the reaction C2H5* → CH3CH* + H* on Al-terminated RuAl(100) | harmonic transition-state theory on rev-vdW-DF2 (remark: this method missed its lab check on barriers) | log10 of the forward rate constant in s⁻¹ (200 °C) -5.5 | log10 of the forward rate constant in s⁻¹ (300 °C) -2.3 | log10 of the forward rate constant in s⁻¹ (400 °C) 0.0 | log10 of the backward rate constant in s⁻¹ (300 °C, per site at unit coverages) 4.4
3C-gallium phosphide, N substituting for P neighboring a P vacancy, lowest-energy configuration for each charge state | DD-r²SCAN (remark: not checked against measurements) | transition level above valence band (+3/+1) 0.17 eV | pressure coefficient of the transition level's height above the valence band (+3/+1) -82 meV/GPa | pressure coefficient of the transition level's depth below the conduction band (+3/+1) 64 meV/GPa
iron-doped HfO₂, monoclinic P21/c polymorph, 18.8% cation-site substitution, 4.69% of O sites vacant as compensation, cell and ions relaxed to zero stress, single Hf₂₆Fe₆O₆₁ SQS cell | DFT (PBEsol) (remark: not checked against measurements; an electronic state is unsure) | calculated band gap (counting any defect levels) 0.40 eV
the reaction CHC* → C2* + H* on Ru(0001) precovered with 11.8 F per nm², 1.02 nm² cell | rev-vdW-DF2 (remark: the layer rearranges into a higher form than its reference, and a lower one may exist) | C-H distance in the transition state (breaking bond) 1.61 Å | magnitude of the transition state's imaginary frequency (rigid slab) 987 cm-1 | net Bader charge on the adsorbate in the transition state -0.61 e | zero-point correction to the forward barrier -0.13 eV
wurtzite AlN(0001) film sandwiched between two Nb(110) electrodes under short-circuit boundary conditions, 8 cation layers thick, bcc Nb strained to match the film, abrupt interfaces, single domain | PBEsol with a finer k-mesh on r²SCAN+rVV10 geometries (remark: the same calculation in HSE06 missed its lab check) | electron barrier (interface that the polarization points away from) 1.78 eV | electron barrier (interface that the polarization points toward) 2.25 eV | hole barrier (interface that the polarization points away from) 2.46 eV | hole barrier (interface that the polarization points toward) 1.99 eV
hydroxylated (101) surface of α-cristobalite SiO₂, 4.9 OH nm⁻², all single silanols, reaction O-AlEt2* + H2O → O-AlEt(OH)* + C2H6 (co-reactant's ligand exchange; following O-H* + AlEt3 → O-AlEt2* + C2H6; the grafted Al is bonded to one O and one OH of the surface), 1.63 nm² simulation cell | r²SCAN+rVV10 | Bader charge of the reacting Al atom at the transition state 2.49 e | Bader charge of the reacting C atom at the transition state -0.62 e
C1 (CaF2-type) CoSi₂ with Mo substituted on Si sites at the Σ11 (113)[1-10] symmetric tilt grain boundary, 1 solute atom per 0.94 nm² | RPBE (remark: not checked against measurements) | segregation energy from a substitutional site in bulk CoSi2 (negative if bound) (most stable site) -0.22 eV
the reaction NH2* → NH* + H* on Si-terminated C54-TiSi2(111) | RPBE//rev-vdW-DF2 (remark: not checked against measurements) | reaction energy (each species adsorbed separately) 0.22 eV
amorphous InGaZnO₄, O atom (bonded to 1 In, 1 Ga and 2 Zn; to 2 In, 1 Ga and 1 Zn without the defect; 3.93 Å from the defect) at an O vacancy holding one H (charge +1; as H on metal; the missing O was bonded to 3 In; nearest metals In at 2.0 Å, In at 2.1 Å, In at 2.3 Å, Zn at 3.1 Å and In at 3.1 Å) | DFT (r2SCAN) (remark: such values missed their lab check; a learned potential made the glass) | quadrupole coupling C_Q of ¹⁷O -3.88 MHz | field-gradient asymmetry η 0.52
dissociative electron attachment to gas-phase SbHF₂ yielding F⁻ and SbHF | CCSD(T)//ωB97X-D3(BJ) (remark: not checked against measurements) | thermochemical threshold energy at 0 K 1.36 eV
reaction CF₃CHF(g) → CF₃(g) + CHF(g), parent molecule: 1,2,2,2-tetrafluoroethyl radical | PBE0-D3(BJ)//ωB97X-D3(BJ) (remark: not checked against measurements) | bond dissociation energy at 0 K 4.07 eV
cubic Y2O3 (Ia-3), F on O's site next to N on O's site, charge 0, C1 symmetry, local vibrational mode: the only one | PBEsol at r²SCAN's lattice (remark: its lab check passed, but had no case like this; may lie within the host's longitudinal optical band) | harmonic wavenumber 629 cm-1
polar orthorhombic (space group No. 29) HfO₂ co-substituted with La (12.5% of cation sites) and Ti (6.25% of cation sites) plus compensating O-site vacancies (3.12% of O sites), fully relaxed at zero stress, one Hf₂₆La₄Ti₂O₆₂ special quasirandom structure, uniform switching path that exchanges the polar and spacer layers | DFT (PBEsol) (remark: not checked against measurements; the polar phase is strongly distorted; probably an upper bound) | switching barrier 25.5 meV per formula unit
AlN (aluminum nitride) (P6₃mc, no. 186), ordered alloy with Y on 1 of 6 Al sites, wurtzite, charge-neutral Al₅YN₆ supercell, space group P31m, uniaxial tension along [0001], other stress components relaxed | DFT (r2SCAN) | volume change (at 14.3% tensile strain) 9.5 % | volume change (at 15% tensile strain) 10.1 % | volume change (at 15.6% tensile strain) 10.6 % | volume change (at 16.2% tensile strain) 11.3 %
Cu adatom on free-standing graphene with a divacancy having 4 edge C atoms substituted by O, relaxed adsorbed position, 70 atoms per periodic cell of the sheet | r²SCAN+rVV10 | work function (on the atom's side) 3.93 eV
interstitial O near the interface of amorphous HfO2 on amorphous In3GaZn2O8, 2.8 Å into the amorphous HfO2 from interface 1, bonded to 3 Hf + 1 O at charge +2, bonded to 3 Hf at charge -2 | TASK (remark: one site in one model; shallow levels aren't counted; includes a wider rearrangement of the stack; the defect moves or rebonds away from this site) | stable charge with the Fermi level at the VBM of amorphous In3GaZn2O8 0.00 e | stable charge with the Fermi level at the CBM of amorphous In3GaZn2O8 -2 e
reaction MoCp(CO)2(NO)* + H* → Mo(CO)2(NO)* + CpH* on Mo(110) | rev-vdW-DF2 (remark: this method puts whole depositions too far uphill) | reaction energy (each species adsorbed separately) 0.87 eV
amorphous Si₃N₄ surface with 4.3 NH₂ nm⁻² and 4.3 NH nm⁻², reaction [C7H5O2]* + MoO2Cl2 → Cl* + [C7H5O2]MoO2Cl at a full inhibitor layer of benzoic acid (bound by PhCOOH + NH2* → C7H5O2* + NH3; 4.3 per nm²), less one molecule per cell,, 1.16 nm² periodic slab model | rev-vdW-DF2//r²SCAN+rVV10 (remark: not checked against measurements; its edge-sharing tetrahedra may be unusually reactive; one patch of a glass that a learned potential made; the slab has a lower form) | reaction energy (from the separated reactants to the separated products) 0.48 eV
LaGeI (P-3m1), r2SCAN structure | r²SCAN with spin–orbit coupling + Boltzmann transport with a constant mean free path (remark: the same calculation in r2SCAN missed its lab check; without dispersion, so weakly bound layers or chains may lie too far apart; so anisotropic that a polycrystal's value can lie far from the mean; numerically unsure, as it hardly conducts in one direction) | apparent carrier density from the size of the mean Hall coefficient at 295 K 0.231 ×10²² cm⁻³
gaseous CoOF, name: fluorooxocobalt | binary-encounter-Bethe (BEB) theory on Hartree-Fock orbitals with an ωB97M-V threshold (remark: not checked against measurements; its ionization threshold is unsure; Hartree-Fock's electronic state may differ from DFT's) | total electron-impact ionization cross section at 100 eV 4.99 Å² | total electron-impact ionization cross section at 200 eV 4.74 Å² | total electron-impact ionization cross section at 500 eV 3.28 Å² | total electron-impact ionization cross section at 1000 eV 2.14 Å²
HfO₂/SiO₂ (both amorphous) between (001)-oriented TiN electrodes with O added at an areal density of 1.7 nm⁻², O atom (bonded to 2 Si at 1.66 to 1.68 Å and 1 Ti at 2.41 Å; 2.3 Å into the amorphous SiO2 from the electrode's outer plane) in a stack | DFT (r2SCAN) (remark: one small model of the interface) | Bader charge of O (ground state) -1.68 e | gain of electrons on the atom with a core hole (in the bands within about 1 eV of the Fermi level) 0.00
GaAs (gallium arsenide) (F-43m, no. 216), interstitial Cu at the As core of the 90° Shockley partial, Burgers vector 1/6⟨112⟩, line along ⟨110⟩, glide plane (111), core structure: glide set, with the double-period reconstruction, one defect per 16.0 Å of line | HSE06 on r²SCAN geometries (remark: not checked against measurements; includes the potential of a charged line, which depends on the cell) | transition level above the bulk valence band (+1/-1, at the core) 0.32 eV | transition level above the bulk valence band (-1/-3, at the core) 0.76 eV
gaseous InH2(hmds), name: (bis(trimethylsilyl)amido)dihydridoindium | ωB97X-D3(BJ) | In-H distance (center to ligand) 1.718 Å | In-N distance 2.045 Å | H-In-H angle 126 degrees | H-In-N angle 117 degrees
splitting of Al(CH₂CHCH₂)(C₂H₅)* into Al(C₂H₅)* + CH₂CHCH₂* on the mixed aluminum/rhodium-terminated RhAl(110) surface | r²SCAN+rVV10//rev-vdW-DF2 (remark: the same calculation in rev-vdW-DF2 missed its lab check; a bond is so stretched that an adsorbate may be little more than its pieces) | activation barrier from the adsorbed reactant 0.22 eV